DFT results

When substitutional chromium on the aluminum site in alpha-aluminum(III) oxide (space group R-3c, no. 167) (charge -2, spin 5/2, about C3 symmetry, nucleus: Al with 6 O at 1.78 to 2.00 Å, 3.85 Å from the atom with the most spin, mean of 3 alike) is calculated with HSE06, the aluminum-27 nuclear quadrupole coupling eQV_zz/h is -6.08 MHz, the EFG asymmetry parameter η is 0.46, the atomic spin population (Voronoi partitioning) is 0.002 electrons, the spin-up minus spin-down s occupation in the atom's PAW sphere is 0.001 electrons and the p contribution to the site's PAW-sphere spin magnetisation is 0.001 electrons. When Ge on Al's site next to Si on Al's site in wurtzite AlN (space group P63mc) (charge +1, spin 1/2, about Cs symmetry, nucleus: Al with 4 N at 1.88 to 1.90 Å, 3.13 Å from the atom with the most spin, mean of 2 alike) is calculated with r²SCAN on HSE06 geometries (remark: this charge is never the stable one), the aluminum-27 nuclear quadrupole coupling eQV_zz/h is -2.84 MHz and the atomic spin population (Voronoi partitioning) is 0.002 electrons.